Compound  Symmetry  Case  Theory  Plasma energy of the conductivity under 0.5 eV by DMFT [eV]
ZrRu3O8  Immm  double counting: following, kelvin: 600, wavelength: 633  r2SCAN+DMFT at 600 K with no U on the anions, paramagnetic, from the conductivity under 0.5 eV  3.48
La2Ni9Al  Cmmm  double counting: fixed, kelvin: 600, wavelength: 633  r2SCAN+DMFT at 600 K with a fixed double counting, paramagnetic, from the conductivity under 0.5 eV  4.21